Simulation summary

## polar Pca2₁ HfO2 with cation-site fractions of 12.5% Sc and 6.25% W, 0 GPa, one Hf26Sc4W2O64 quasirandom supercell, spatially uniform +P to −P switching, cross-plane oxygen motion through Pbcm
LDA results
remark: the same calculation in r2SCAN+rVV10 missed its lab check; real films switch at far lower fields
forward intrinsic coercive field (maximum-slope estimate from the switching path): 20.0 MV/cm
intrinsic switching field from the maximum slope of the energy path, backward: 21.0 MV/cm

## anion-substituted WZ Al0.67Sc0.33N ([As] = 4.17% of anions), stress-free, one Al32Sc16N46As2 SQS, homogeneous ferroelectric reversal along the path through the layered-hexagonal nonpolar reference
PBEsol results
remark: the same calculation in r2SCAN+rVV10 missed its lab check; real films switch at far lower fields
forward intrinsic coercive field (maximum-slope estimate from the switching path): 25.2 MV/cm
intrinsic switching field from the maximum slope of the energy path, backward: 24.9 MV/cm

## polar Pca2₁ Hf0.5Zr0.5O2 with cation-site fractions of 3.12% Ba and 3.12% W, zero stress, single Hf15Zr15BaWO64 SQS cell, homogeneous polarization switching with polar and spacer layers interchanged
PBEsol results
remark: the same calculation in r2SCAN+rVV10 missed its lab check; real films switch at far lower fields
forward intrinsic coercive field (maximum-slope estimate from the switching path): 9.6 MV/cm
intrinsic switching field from the maximum slope of the energy path, backward: 9.1 MV/cm

## polar orthorhombic (Pca21) ZrO2 with Gd on 12.5% of the cation sites and F on 6.25% of the anion sites, stress-free, one quasi-random Zr28Gd4O60F4 cell, uniform polarization reversal with the polar and spacer layers swapping roles
PBEsol results
remark: the same calculation in r2SCAN+rVV10 missed its lab check; real films switch at far lower fields
forward intrinsic coercive field (maximum-slope estimate from the switching path): 10.0 MV/cm
intrinsic switching field from the maximum slope of the energy path, backward: 4.6 MV/cm

## polar Pca2₁ phase of Hf0.5Zr0.5O2 with 12.5 cat.% Tm and compensating vacancies on 3.12% of O sites, zero stress, single Hf14Zr14Tm4O62 SQS cell, homogeneous polarization switching with polar and spacer layers interchanged
r²SCAN results
remark: the same calculation in r2SCAN+rVV10 missed its lab check; real films switch at far lower fields
forward intrinsic coercive field (maximum-slope estimate from the switching path): 6.3 MV/cm
intrinsic switching field from the maximum slope of the energy path, backward: 1.2 MV/cm

## polar Pca2₁ phase of Hf0.5Zr0.5O2 with 6.25 cat.% Mg and compensating vacancies on 3.12% of O sites, Hf15Zr15Mg2O62 SQS (one configuration), (111) film strained biaxially by -2%, collective polarization reversal, anions crossing the cation planes, Pbcm-mediated
LDA results
remark: the same calculation in r2SCAN+rVV10 missed its lab check; real films switch at far lower fields
forward intrinsic coercive field (maximum-slope estimate from the switching path): 22.4 MV/cm
intrinsic switching field from the maximum slope of the energy path, backward: 16.2 MV/cm

## Na-Y co-doped wurtzite ZnO with 4.17% Na and 4.17% Y on the cation sites, stress-free, one Zn44Na2Y2O48 SQS, homogeneous ferroelectric reversal along the path through the layered-hexagonal nonpolar reference
r²SCAN results
remark: the same calculation in r2SCAN+rVV10 missed its lab check; real films switch at far lower fields
forward intrinsic coercive field (maximum-slope estimate from the switching path): 16.0 MV/cm
intrinsic switching field from the maximum slope of the energy path, backward: 15.6 MV/cm

## non-centrosymmetric orthorhombic Pca21 ZrO2 co-substituted with N on 1.56% of the anion positions and H on 1.56% of the anion positions, crossing pathway (O through the cation planes, via Pbcm), uniform ferroelectric switching in a Zr32O62NH supercell at zero stress
r²SCAN results
remark: the same calculation in r2SCAN+rVV10 missed its lab check; real films switch at far lower fields
forward intrinsic coercive field (maximum-slope estimate from the switching path): 14.7 MV/cm
intrinsic switching field from the maximum slope of the energy path, backward: 14.6 MV/cm

## polar Pca2₁ phase of Hf0.5Zr0.5O2 with 6.25 cat.% Ca and compensating vacancies on 3.12% of O sites, (001) film, 0% biaxial strain, Hf15Zr15Ca2O62 SQS cell, homogeneous polarization switching with polar and spacer layers interchanged
r2SCAN+rVV10 results
remark: this method missed its lab check; real films switch at far lower fields
forward intrinsic coercive field (maximum-slope estimate from the switching path): 8.1 MV/cm
intrinsic switching field from the maximum slope of the energy path, backward: 4.2 MV/cm

## polar Pca2₁ phase of ZrO2 with 6.25 cat.% Mg and compensating vacancies on 3.12% of O sites, (001) film, +2% biaxial strain, Zr30Mg2O62 SQS cell, homogeneous polarization switching via the tetragonal phase
r²SCAN results
remark: the same calculation in r2SCAN+rVV10 missed its lab check; the tetragonal structure is distorted; real films switch at far lower fields
forward intrinsic coercive field (maximum-slope estimate from the switching path): 7.7 MV/cm
intrinsic switching field from the maximum slope of the energy path, backward: 6.3 MV/cm

## Ca-Hf co-doped wurtzite AlN with 16.7% Ca and 16.7% Hf on the cation sites, uniform switching path through layered-hexagonal, (0001) film, ε_biax = -1%, one quasirandom Al32Ca8Hf8N48 cell
LDA results
remark: the same calculation in r2SCAN+rVV10 missed its lab check; real films switch at far lower fields
forward intrinsic coercive field (maximum-slope estimate from the switching path): 30.3 MV/cm
intrinsic switching field from the maximum slope of the energy path, backward: 30.2 MV/cm

## polar orthorhombic (Pca21) HfO2 with Sr on 3.12% of the cation sites and W on 3.12% of the cation sites, stress-free, one quasi-random Hf30SrWO64 cell, uniform polarization reversal with the polar and spacer layers swapping roles
r²SCAN results
remark: the same calculation in r2SCAN+rVV10 missed its lab check; another path to the same state is lower; real films switch at far lower fields
forward intrinsic coercive field (maximum-slope estimate from the switching path): 17.7 MV/cm
intrinsic switching field from the maximum slope of the energy path, backward: 10.0 MV/cm